DFT results

Compound & System & Method & Remark & Distance from the attacked Hf to the leaving N [Å] & Distance from the attacked Hf to the molecule's attacking H [Å] & Distance from the molecule's attacking H to the transferred H [Å] & Distance from the leaving N to the transferred H [Å] \\
\hline
glassy Hf₂Si₂O₅N₂ & reaction Hf-N + H2 → Hf-H + H-N of one molecule with one Hf-N bond, at one 2.01 Å bond picked for a low transition state, with the attacked Hf bonded to 3 O and 2 N, and the leaving N to 4 Hf at angles of 96°, 103° and 151° to the bond, in the product & r²SCAN+rVV10 & a learned potential made the glass; other bonds change too; the attacked bond doesn't fully break & 2.16 & 1.99 & 1.90 & 1.04 \\